Fe21Ga7O40 (C2) | r²SCAN+U | volume 10.8 Å³/atom
CrW7 (Im-3m) | revTPSS | density 18.30 g/cm³ | states at Fermi level 0.48 per eV per atom
F6LiSb (R-3), (11-20) surface plane | r²SCAN+rVV10 | surface energy 0.36 J/m2
InNZn2 (P3m1) | DFT-r2SCAN | calculated band gap 0.00 eV
NiSc2Se5 (Cm) | r²SCAN+rVV10 (remark: the magnetic order is undecided) | net magnetic moment 0.04 μB/atom
Ti4NbN4 (I4/m) | DFT-r2SCAN | formation energy -1.71 eV/atom
Co3Ni4 (Cmcm) | DFT-r2SCAN | shear modulus 97 GPa | Young's modulus 255 GPa
Au2SbSe3 (C2/c) | r²SCAN+rVV10 | formation energy -0.10 eV/atom
As3CoCr2V (C2/m) | r²SCAN+rVV10 | formation energy -0.34 eV/atom
AgAuCF6 (P63mc) | r²SCAN+rVV10 | density 5.10 g/cm³ | energy above competing phases 207 meV/atom | cohesive energy 3.61 eV/atom
Fe4Si5V2 (Ibam) | DFT-r2SCAN | volume 11.7 Å³/atom
CuHfO5V (P-1) | DFT-r2SCAN | formation energy -2.58 eV/atom
CoCr2Sc (Cm) | DFT-r2SCAN | density 5.69 g/cm³ | energy above competing phases 301 meV/atom | cohesive energy 3.78 eV/atom | states at Fermi level 0.66 per eV per atom
AlCu3Ga4N4V12 (R3), (10-10) surface plane | DFT-r2SCAN | surface energy 2.56 J/m2
Co3NiTe8 (P-3m1) | DFT-r2SCAN | bulk modulus 41 GPa
Hg4Pd3 (P4/mmm) | r²SCAN+rVV10 | density 14.02 g/cm³ | cohesive energy 2.52 eV/atom | states at Fermi level 0.312 per eV per atom
GeNiPd (Pnma) | DFT-r2SCAN | net magnetic moment 0.00 μB/atom
CsKCoH3 (Cmcm) | DFT-r2SCAN | largest atomic moment 1.44 μB | magnetisation 0.00 T | lead of parallel spins over the best other order -2 meV per magnetic atom
NiAs-type BiMn | DFT-r2SCAN | bulk modulus 49 GPa
BaHO2Ti (P63/mmc) | DFT-r2SCAN | largest atomic moment 0.57 μB | magnetisation 0.00 T | size of the spin polarisation at Fermi level 0.00 % | lead of parallel spins over the best other order -10 meV per magnetic atom
InSi (F-43m) | DFT-r2SCAN | volume 27.6 Å³/atom
NiAuTe (I4/mmm) | r²SCAN+rVV10 | calculated band gap 0.00 eV
BaNi2Cl6 (P-1) | r²SCAN+U | calculated band gap 3.05 eV
AsCrSe4Zr2 (C2/m) | r²SCAN+rVV10 (remark: the magnetic order is undecided) | largest atomic moment 2.91 μB | magnetisation 0.00 T | size of the spin polarisation at Fermi level 0.00 % | lead of parallel spins over the best other order -2 meV per magnetic atom
Nb2O7Ru (P21) | r²SCAN+rVV10 | largest atomic moment 1.07 μB | magnetisation 0.00 T | lead of parallel spins over the best other order -4 meV per magnetic atom
S3Sn (P3121) | r²SCAN+rVV10 | volume 34.5 Å³/atom
Ge3MoN4 (P-6m2) | DFT-r2SCAN | volume 14.3 Å³/atom
Lu2O4Sn (P-1) | r²SCAN+rVV10 | formation energy -3.11 eV/atom
Cs4InLiSn3 (P1) | QSGW | calculated band gap 1.22 eV
LaO3Tb (Pnma), spin-unpolarized | r²SCAN+U | density 7.42 g/cm³
O3Rb2Sn (Cmcm) | DFT-HSE06 | volume 19.3 Å³/atom
CTaV (P3m1) | DFT-r2SCAN | net magnetic moment 0.00 μB/atom